First-principles data

We ran PBEsol ΔSCF on r²SCAN+rVV10 geometries on a C atom (in C6H7; bonded to H and 2 C; one of 4 alike) of reacted Pt(MeCp)Me3 (split into C8H13Pt (on Si) and CH3 (on Si)) on pristine p(2×2)-reconstructed Si(100) with buckled dimers (coverage 0.85 per nm²) (remark: not checked against measurements; other products may be lower; less sure, as electrons probably drifted into a level that the hole pulls down) and found that its core-level C 1s binding-energy shift (relative to C bonded to H, 2 C and Pt in gaseous Pt(MeCp)Me3, 1.43, 1.43 and 2.33 Å from its heavy neighbours) is -0.75 eV.
When gaseous Si(CH2Ph)F3 (name: (benzyl)trifluorosilane) is calculated with PBE0-D3(BJ)//ωB97X-D3(BJ) (remark: this method's mean absolute error is over its lab check's limit; the ion is at best metastable), the EA (adiabatic) is -0.48 eV.
When a Cu self-adatom on Cu(100) with 25 at.% Ir in the outermost layer is calculated with PBEsol (remark: not checked against measurements; the adatom is partly embedded, or the surface buckles under it; the added element's arrangement is assumed), the activation energy for adatom hopping along the easiest direction is 0.486 eV.
We ran PBE0-D3(BJ)//ωB97X-D3(BJ) on the gas-phase reaction HfCpCl3 + SiH(OSiH3)3 → HfHCpCl2 + SiCl(OSiH3)3 (second reactant: a molecular model of a hydride; surface modeled: silica) (remark: not checked against measurements) and found that its enthalpy of reaction at 298 K is 86.3 kJ/mol.